DFT results

At the r2SCAN meta-GGA level, GeSi₂C₂Sn in P3m1, No. 156 shows a heat of formation of 0.5 eV per atom.
At the SevenNet-0 (machine-learned potential) level, GaSiO₃ in P-31m, No. 162 shows a heat of formation of -2.1 eV per atom.
According to vdW-DF3-opt1, TaMo₂S₂Se₄ in P3m1, No. 156 has a heat of formation of -0.7 eV per atom.
According to SevenNet-0 (machine-learned potential), KLaHf₂O₆ in P4/mmm, No. 123 has a heat of formation of -3.3 eV per atom.
At the r2SCAN-L level, Mg₃HgO₄ in P-6m2, No. 187 shows a heat of formation of -2.0 eV per atom.
According to DFT (PBEsol), Zr₃Co₂In₃ in P-62m, No. 189 has a heat of formation of -0.4 eV per atom.
According to vdW-DF3-opt1, In₅N₄ in R-3m, No. 166 has a heat of formation of 0.1 eV per atom.
According to PET-OMAD-S (machine-learned potential), YScB4 in Pmmm (1 + 1 superlattice) has a heat of formation of -0.7 eV per atom.
At the HSE06 hybrid DFT level, InMnSn in P4/nmm, No. 129 shows a heat of formation of 0.0 eV per atom.
According to AM05, TaMoPd₂ in Cmmm, No. 65 (remark: doubtful: it includes the strain energy of another functional's geometry) has a heat of formation of -0.2 eV per atom.
At the DFT (PBEsol) level, HfZr₂CN₂ in Immm, No. 71 shows a heat of formation of -1.6 eV per atom.
At the r2SCAN+rVV10 level, TiPt₅ in Cmmm, No. 65 shows a heat of formation of -0.7 eV per atom.
According to DFT (PBEsol), MgCd₂SnO₄ in R3m, No. 160 has a heat of formation of -1.3 eV per atom.
According to optB88-vdW, Au₂HgSnTe₄ in I-42m, No. 121 has a heat of formation of 0.0 eV per atom.
According to BEEF-vdW, LaGa₂Ge₂ in P-3m1, No. 164 has a heat of formation of -0.4 eV per atom.
At the r2SCAN meta-GGA level, K₂AgAs in Cmcm, No. 63 shows a heat of formation of -0.5 eV per atom.
At the r2SCAN meta-GGA level, Ni₃PtAs₈ in R-3, No. 148 shows a heat of formation of -0.3 eV per atom.
According to r2SCAN meta-GGA, Al₂AsBi in C222, No. 21 has a heat of formation of -0.3 eV per atom.
According to HSE06 hybrid DFT, CaZrSb in P4/nmm, No. 129 has a heat of formation of -0.9 eV per atom.
According to HSE06 hybrid DFT, Ag₄CdN₂ in R-3m, No. 166 (remark: doubtful: it includes the strain energy of another functional's geometry) has a heat of formation of 1.0 eV per atom.
According to MACE-MPA-0 (machine-learned potential), LaGa3Al2 in P-3m1 has a heat of formation of -0.4 eV per atom.
According to PET-OMat-S (machine-learned potential), Ta₂Nb₃VN₆ in P-6m2, No. 187 has a heat of formation of -1.1 eV per atom.
According to r2SCAN+D3(BJ)-ATM, PInO₃ in Cmc2₁, No. 36 has a heat of formation of -2.0 eV per atom.
According to DFT (PBEsol), NaLiAg₂Sr₂S₄ in Cm, No. 8 has a heat of formation of -1.3 eV per atom.